First-principles data

Al4TeSe2S, 2D sheet, uniaxial strain of +4% in the sheet plane, transverse to the shortest primitive vector / DFT-PBEsol (remark: without LO-TO splitting) / highest zone-center phonon frequency: 449 cm⁻¹